Within r²SCAN, LiLa3SnS7 (P63) is found to have an electron mass m* in the basal (ab) plane of 4.2 m_0 and a me*[001] of 0.61 m_0.

Within r2SCAN+rVV10, Ca2AgPaS5 (Cmc21) is found to have a mean Ag Bader volume of 21.6 Å³, a mean Ca Bader volume of 13.9 Å³, a mean Pa Bader volume of 18.8 Å³ and a mean S Bader volume of 31.3 Å³.

Within r²SCAN, TaSn2 (Fddd, orthorhombic) is found to have an optical dielectric constant (real part, 633 nm) of 6.5 and an imaginary relative permittivity (2nk) at 633 nm of 20.

Within r2SCAN+rVV10, Tl9SmTe6 (I4/m, tetragonal) is found to have a minimum Sm–Te interatomic distance of 3.13 angstrom and a minimum Tl–Te interatomic distance of 3.20 angstrom.

SrCaPdO3 (Imm2, orthorhombic) was studied in r²SCAN, where its b-axis electron effective mass equals 0.18 m_0, its me*[001] equals 3.4 m_0 and its electron effective mass me* along the a direction equals 7.0 m_0.

NbPd4Pt4 (I4/mmm, tetragonal) was studied in r²SCAN, where its mean imaginary dielectric constant ε₂ due to interband transitions at wavelengths of 800 to 2500 nm equals 50.

YSc2ZrN4 (P2/m) was studied in r²SCAN, where its ε″ (interband, 3 eV) equals 4.3 and its ε″ (interband, 5 eV) equals 5.1.

Rb3Ac2PuS6 (C2/m, monoclinic) was studied in r2SCAN+rVV10, where its electron band mass equals 47.00 m_0.